First-principles data

HSE06 (on a learned potential's structures, which DFT didn't relax again where its forces were small, with any size correction from that potential's own relaxations, and in HSE06's lattice) gives Ta₂Ba₄O₉ (space group P321) (ion: Cu, by: interstitial, directions: 1) a lowest barrier to long-range interstitial Cu migration with the HSE06 hybrid functional of 1.505 eV.
HSE06 (on a learned potential's structures, which DFT didn't relax again where its forces were small, with any size correction from that potential's own relaxations, and in HSE06's lattice) predicts that YGd₃O₆ (space group R3̄) has a lowest barrier to long-range interstitial Cu migration with the HSE06 hybrid functional of 0.907 eV.
a search for hops corrected in HSE06 (with a learned potential, which alone relaxed some or all structures) gives pyrophanite (MnTiO3) (space group R-3) a lowest barrier to long-range interstitial Cu migration with the HSE06 hybrid functional of 1.133 eV.
HSE06 (on a learned potential's structures, which DFT didn't relax again where its forces were small, with any size correction from that potential's own relaxations, and in HSE06's lattice) gives CrMg₆LiO₈ (space group P4/mmm) a lowest barrier to long-range interstitial Cu migration with the HSE06 hybrid functional of 2.423 eV.